{"compound": "thermal ALD of MoSi2 on Si-terminated hexagonal MoSi2(10-11) from MoCl4, then SiH4, then H2", "system": "doses: 10 Pa for 2 s then 100 Pa for 10 s then 100 Pa for 10 s, with 5 s purges", "method": "a mean-field microkinetic model on rev-vdW-DF2 (worse than guessing on published processes)", "remark": "this model missed its lab check; some by-products' volatility is assumed; saturation is unsure, as dense layers rebuild the surface; self-limited growth", "net growth per cycle (GPC) of Mo at 200 °C [atoms/nm²]": 3.1, "net growth per cycle (GPC) of Si at 200 °C [atoms/nm²]": 5.2}